DFT results

Formula	Space group	System	Theory	Remark	Result
polar orthorhombic (Pca21) Hf0.5Zr0.5O2 with Ga on 6.25% of the cation sites and compensating vacancies on 1.56% of the O sites	-	clamped to the polar phase's (111) plane at -1% biaxial strain, in its own lowest orientation, one quasi-random Hf15Zr15Ga2O63 cell	r2SCAN+rVV10	-	V/N_cation 32.99 Å³; mean in-plane stress (tensile positive) -3.7 GPa
ordered Ga0.125Al0.875N	Cm, no. 8	point defect Mo_i, an ordered alloy	DD-RSH-CAM	-	nearest-neighbour distance dNN of Mo (neighbour: N), charge +3 2.05 angstrom; nearest-neighbour distance dNN of Mo (neighbour: N), charge +2 2.07 angstrom; nearest-neighbour distance dNN of Mo (neighbour: N), charge +1 2.18 angstrom; nearest-neighbour distance dNN of Mo (neighbour: N), charge 0 2.22 angstrom; nearest-neighbour distance dNN of Mo (neighbour: N), charge -2 2.24 angstrom
an N vacancy near the interface of Si3N4 on the polar faces of GaN	-	6.0 Å into the GaN from interface 2, the N face, (000-1), of GaN against Si3N4, total charge +2, reaction: H in the N vacancy → the vacancy + H on a nearby anion	HISS + transition-state theory with a kT/h prefactor	one path at one site in one model; not checked against measurements	log10 of the ZPE-corrected forward rate constant in s⁻¹ at 125 °C -19.7; log10 of the ZPE-corrected forward rate constant in s⁻¹ at 400 °C -6.1
pristine amorphous Al2O3	-	aniline adsorbed, 1.11 nm² cell, gas at 10 Pa	transition-state theory on ωB97M-V//r2SCAN+rVV10	not checked against measurements; one patch of a glass that a learned potential made	log10 of the equilibrium fractional coverage by the intact molecule at 250 °C, ignoring reactions 0.0
Cu(hfac)2 adsorbed on Al-terminated θ-CuAl2(001) precovered with 21.9 Cu per nm²	-	1.83 nm² cell, hfac: hexafluoroacetylacetonate	optB88-vdW//rev-vdW-DF2	the same calculation in rev-vdW-DF2 missed its lab check on clean surfaces; the surface itself rearranges; the layer rearranges into a lower form than its reference; it may split as it lands; the layer is metastable	ΔE_ads (negative for stable adsorption) -3.49 eV; ΔE_ads relative to the clean surface (positive = weaker adsorption) 3.10 eV
OH-terminated amorphous HfO2 (6.7 OH nm⁻²)	-	reaction O-H* + Hf(NMe2)4 → O-Hf(NMe2)3* + HNMe2 (Hf(NMe2)4 = tetrakis(dimethylamido)hafnium) at a full inhibitor layer of 3-hexyne (bound by hexyne + H* → C6H11*; 2.5 per nm²), 1.19 nm² cell	ωB97M-V//r2SCAN+rVV10	not checked against measurements; a surface atom is drawn up, over an unknown barrier; an unconfirmed saddle; one patch of a glass that a learned potential made; the top may be a constrained point on the way into the layer	ΔETS (vs. separated reactants) 0.71 eV; activation barrier from the adsorbed state 1.57 eV; transition-state destabilization by the inhibitor (positive if raised), inhibited minus uninhibited surface at their respective best sites 2.84 eV
brookite TiO2 with 1 Al for Ti and 1 V for Ti in 16 formula units	-	lowest arrangement found, stress-free	r2SCAN+rVV10	this method missed its lab check; these methods wrongly put other TiO2 phases below rutile; the brookite cell's phonons weren't tested	energy relative to rutile -12.9 meV per formula unit
substitutional C at a site 3.8 Å below the Ir(100) surface	-	C relaxes off the site	rev-vdW-DF2	this method missed its lab check on pure metals; the real surface reconstructs, unlike this one	ΔE for host + CH4(g) → host with C in place of one Ir + 2 H2(g) + Ir(s) 4.42 eV